Calculations on an ordered alloy with Mg substituting for 1 of 8 Al atoms in AlN (aluminum nitride) (P6₃mc) (wurtzite-type, uncharged Al₇MgN₈ cell in space group P3m1, [0001] tensile loading with all other stresses relaxed to zero) with r²SCAN yield a shortest Al–N bond length at peak stress among bonds present in the unstrained crystal of 1.87 angstrom, a largest separation of initially neighbouring aluminum and nitrogen atoms at the highest stress reached of 2.36 angstrom, a shortest Mg–N bond length at peak stress among bonds present in the unstrained crystal of 2.11 angstrom and a largest separation of initially neighbouring magnesium and nitrogen atoms at the highest stress reached of 2.22 angstrom.